Calculated properties

Task: estimate the HSE06 defect energies in mass action result for WS2, doped with 10^20.68 cm⁻³ Nb, grown at 950 °C with anion share 0.9 (remark: an upper limit).
Answer: log10(compensating charge concentration [cm^-3]) 12